{"formula": "Ca2Ni3RhSb4", "sg": "P-4m2", "xc": "r2SCAN", "electrons per atom (filled shells, Sb 5p)": 3.8, "band centre from the Fermi level (filled shells, Sb 5p) [eV]": -3.77}
{"formula": "Pd5PtGa2", "sg": "Pbam", "xc": "r2SCAN", "electrons per atom (filled shells, Pd 4d)": 9.3, "band centre from the Fermi level (filled shells, Pd 4d) [eV]": -2.77, "electrons per atom (filled shells, Pt 5d)": 9.0, "band centre from the Fermi level (filled shells, Pt 5d) [eV]": -3.04, "electrons per atom (filled shells, Ga 4s)": 1.2, "band centre from the Fermi level (filled shells, Ga 4s) [eV]": -6.51}
{"formula": "Hf4CuGaC2", "sg": "P-6m2", "xc": "r2SCAN", "electrons per atom (filled shells, Hf 5d)": 2.9, "band centre from the Fermi level (filled shells, Hf 5d) [eV]": -2.83, "electrons per atom (filled shells, Cu 3d)": 9.6, "band centre from the Fermi level (filled shells, Cu 3d) [eV]": -3.38, "electrons per atom (filled shells, Ga 4s)": 1.2, "band centre from the Fermi level (filled shells, Ga 4s) [eV]": -5.93}
{"formula": "La2Ir5Zn5", "sg": "Pmmm", "xc": "r2SCAN", "electrons per atom (filled shells, Zn 3d)": 9.9, "band centre from the Fermi level (filled shells, Zn 3d) [eV]": -7.43}
{"formula": "Ti3Cu2", "sg": "I4/mmm", "xc": "r2SCAN", "electrons per atom (filled shells, Ti 3d)": 3.0, "band centre from the Fermi level (filled shells, Ti 3d) [eV]": -1.29, "electrons per atom (filled shells, Cu 3d)": 9.7, "band centre from the Fermi level (filled shells, Cu 3d) [eV]": -3.52}
{"formula": "saltonseaite (K3NaMnCl6)", "xc": "r²SCAN+U+rVV10", "electrons per atom (filled shells, K 3p)": 6.0, "band centre from the valence band top (filled shells, K 3p) [eV]": -12.04, "electrons per atom (filled shells, Mn 3d)": 5.2, "band centre from the valence band top (filled shells, Mn 3d) [eV]": -2.64, "electrons per atom (filled shells, Cl 3p)": 5.7, "band centre from the valence band top (filled shells, Cl 3p) [eV]": -1.96}
{"formula": "ZrTi2B6", "sg": "P6/mmm", "xc": "r2SCAN", "electrons per atom (filled shells, Zr 4d)": 3.1, "band centre from the Fermi level (filled shells, Zr 4d) [eV]": -4.10, "electrons per atom (filled shells, Ti 3d)": 2.8, "band centre from the Fermi level (filled shells, Ti 3d) [eV]": -3.07, "electrons per atom (filled shells, B 2p)": 2.5, "band centre from the Fermi level (filled shells, B 2p) [eV]": -5.10}
{"formula": "CaAlSiO4(OH)", "sg": "P212121", "xc": "r2SCAN", "electrons per atom (filled shells, O 2p)": 5.2, "band centre from the valence band top (filled shells, O 2p) [eV]": -2.59}
{"formula": "Zr3GeB", "sg": "Cmcm", "xc": "r2SCAN", "electrons per atom (filled shells, B 2p)": 2.5, "band centre from the Fermi level (filled shells, B 2p) [eV]": -1.86}
{"formula": "Ni9Ge2As", "sg": "P4/mmm", "xc": "r2SCAN", "electrons per atom (filled shells, As 4s)": 1.7, "band centre from the Fermi level (filled shells, As 4s) [eV]": -12.86, "electrons per atom (filled shells, As 4p)": 3.7, "band centre from the Fermi level (filled shells, As 4p) [eV]": -6.00}
{"formula": "TiCo3Ir2Al2", "sg": "P-4m2", "xc": "r2SCAN", "electrons per atom (filled shells, Ti 3d)": 2.9, "band centre from the Fermi level (filled shells, Ti 3d) [eV]": -3.02, "electrons per atom (filled shells, Co 3d)": 7.8, "band centre from the Fermi level (filled shells, Co 3d) [eV]": -2.61, "electrons per atom (filled shells, Ir 5d)": 8.1, "band centre from the Fermi level (filled shells, Ir 5d) [eV]": -3.73}
{"formula": "C6H5Cl3KNO5Ru", "sg": "P-1", "xc": "r²SCAN+rVV10", "electrons per atom (filled shells, O 2p)": 4.3, "band centre from the valence band top (filled shells, O 2p) [eV]": -5.24, "electrons per atom (filled shells, N 2p)": 2.6, "band centre from the valence band top (filled shells, N 2p) [eV]": -7.94, "electrons per atom (filled shells, H 1s)": 0.6, "band centre from the valence band top (filled shells, H 1s) [eV]": -6.21}
{"formula": "BaPtTaO6", "sg": "P312", "xc": "r2SCAN", "electrons per atom (filled shells, Ba 5p)": 5.9, "band centre from the Fermi level (filled shells, Ba 5p) [eV]": -10.81, "electrons per atom (filled shells, Pt 5d)": 7.3, "band centre from the Fermi level (filled shells, Pt 5d) [eV]": -4.36, "electrons per atom (filled shells, Ta 5d)": 2.3, "band centre from the Fermi level (filled shells, Ta 5d) [eV]": -4.19}
{"formula": "Ca2Pd5Zn2In", "sg": "P4/mbm", "xc": "r2SCAN", "electrons per atom (filled shells, In 5p)": 2.4, "band centre from the Fermi level (filled shells, In 5p) [eV]": -2.54}
{"formula": "Ti2Sb", "sg": "I4/mmm", "xc": "r2SCAN", "electrons per atom (filled shells, Ti 3d)": 3.0, "band centre from the Fermi level (filled shells, Ti 3d) [eV]": -1.58, "electrons per atom (filled shells, Sb 5s)": 1.5, "band centre from the Fermi level (filled shells, Sb 5s) [eV]": -10.52, "electrons per atom (filled shells, Sb 5p)": 3.8, "band centre from the Fermi level (filled shells, Sb 5p) [eV]": -3.88}
{"formula": "YPd2GaSi", "sg": "P4/nmm", "xc": "r2SCAN", "electrons per atom (filled shells, Ga 4p)": 2.2, "band centre from the Fermi level (filled shells, Ga 4p) [eV]": -3.07, "electrons per atom (filled shells, Si 3p)": 2.9, "band centre from the Fermi level (filled shells, Si 3p) [eV]": -3.50}
{"formula": "Sc4CoNi2Pt", "sg": "R-3m", "xc": "r2SCAN", "electrons per atom (filled shells, Pt 5d)": 9.0, "band centre from the Fermi level (filled shells, Pt 5d) [eV]": -4.18}
{"formula": "Eu2FeVO6", "sg": "P21/c", "xc": "r²SCAN+U", "electrons per atom (filled shells, V 3d)": 2.9, "band centre from the Fermi level (filled shells, V 3d) [eV]": -4.21, "electrons per atom (filled shells, O 2p)": 4.9, "band centre from the Fermi level (filled shells, O 2p) [eV]": -4.24}
{"formula": "Rb2RuTa3O12", "sg": "R-3m", "xc": "r2SCAN", "electrons per atom (filled shells, O 2p)": 4.8, "band centre from the valence band top (filled shells, O 2p) [eV]": -2.74}
{"formula": "BaRuRhAs2", "sg": "I-4m2", "xc": "r2SCAN", "electrons per atom (filled shells, As 4s)": 1.7, "band centre from the Fermi level (filled shells, As 4s) [eV]": -11.98, "electrons per atom (filled shells, As 4p)": 3.8, "band centre from the Fermi level (filled shells, As 4p) [eV]": -4.26}
{"formula": "K4Na2BiSb", "sg": "P-6m2", "xc": "r²SCAN+rVV10", "electrons per atom (filled shells, Sb 5s)": 1.8, "band centre from the valence band top (filled shells, Sb 5s) [eV]": -7.56, "electrons per atom (filled shells, Sb 5p)": 4.8, "band centre from the valence band top (filled shells, Sb 5p) [eV]": -0.65}
{"formula": "K5SiP3", "sg": "Pnma", "xc": "r²SCAN+rVV10", "electrons per atom (filled shells, K 3p)": 6.0, "band centre from the valence band top (filled shells, K 3p) [eV]": -14.74, "electrons per atom (filled shells, Si 3p)": 2.6, "electrons per atom (filled shells, P 3p)": 4.4, "band centre from the valence band top (filled shells, P 3p) [eV]": -1.55}
{"formula": "Cs3U3NpS8", "sg": "R-3m", "xc": "r²SCAN+rVV10", "electrons per atom (filled shells, Cs 5p)": 6.0, "band centre from the Fermi level (filled shells, Cs 5p) [eV]": -10.09, "electrons per atom (filled shells, U 6d)": 2.1, "electrons per atom (filled shells, U 5f)": 3.0, "band centre from the Fermi level (filled shells, U 5f) [eV]": -0.89, "electrons per atom (filled shells, Np 6d)": 2.0}
{"formula": "LaFeNi4", "sg": "P-6m2", "xc": "r2SCAN", "electrons per atom (filled shells, Ni 3d)": 8.8, "band centre from the Fermi level (filled shells, Ni 3d) [eV]": -2.01}